First-principles data

| Crystal | Symmetry | Case | Method | Remark | Heat of solution from its element [eV] |
|---|---|---|---|---|---|
| Nb3Se4 | P63/m | dilute Si solute | r²SCAN | it replaces Se; with a chemical potential of -1.76 eV for the replaced atom | -0.04 |
| Y3NiIr2In3 | P-62m | isolated Mn impurity | r²SCAN | it replaces In; with a chemical potential of -0.73 eV for the replaced atom | 0.00 |
| CoNi3Si8 | Pm-3m | isolated Zr impurity | r²SCAN | it replaces Si; with a chemical potential of -0.21 eV for the replaced atom | 0.46 |
| Sc6In2O | Fm-3m | dilute Rh solute | r²SCAN | it replaces In; with a chemical potential of -1.53 eV for the replaced atom | -1.45 |
| Ni3P-type Ta3Ge | - | dilute substitutional B impurity at the Ge site (B_{Ge}) | r²SCAN | with a chemical potential of -1.24 eV for the replaced atom | -1.18 |
| V3Se4 | C2/m | isolated Sn impurity | r²SCAN | it replaces V; with a chemical potential of -1.92 eV for the replaced atom | 0.37 |
| Cu3Ag | P4/mmm | isolated Si impurity | r²SCAN | it replaces Cu; with a chemical potential of 0.0 eV for the replaced atom | -0.36 |
| CsCl-type ruthenium monoaluminide | - | isolated Co impurity | r²SCAN | it replaces Ru; with a chemical potential of -0.44 eV for the replaced atom | -0.01 |
| L10 MnIr | - | isolated Si impurity | r²SCAN | it replaces Mn; with a chemical potential of -0.91 eV for the replaced atom | -1.07 |
| AlB2-type ZrB2 | P6/mmm | dilute Si solute | r²SCAN | it replaces B; with a chemical potential of -1.59 eV for the replaced atom | 0.60 |
| vanadium digermanide | P6222 | isolated P impurity | r²SCAN | it replaces Ge; with a chemical potential of 0.0 eV for the replaced atom | -0.37 |
| Pt2Si | I4/mmm | dilute Mo solute | r²SCAN | it replaces Pt; with a chemical potential of -0.92 eV for the replaced atom | 0.71 |
| A15 triniobium germanide | Pm-3n | dilute substitutional B impurity at the Ge site (B_{Ge}) | r²SCAN | with a chemical potential of -1.53 eV for the replaced atom | 0.70 |
| TiVN2 | P4/mmm | dilute substitutional O impurity at the N site (O_{N}) | r²SCAN | with a chemical potential of -2.14 eV for the replaced atom | -4.11 |
| Sr3Ir4Ga4 | I-43m | isolated Mn impurity | r²SCAN | it replaces Ir; with a chemical potential of -0.78 eV for the replaced atom | -0.15 |
| Chevrel-phase Mo3S4 | - | isolated Al impurity | r²SCAN | it replaces Mo; with a chemical potential of 0.0 eV for the replaced atom | 0.46 |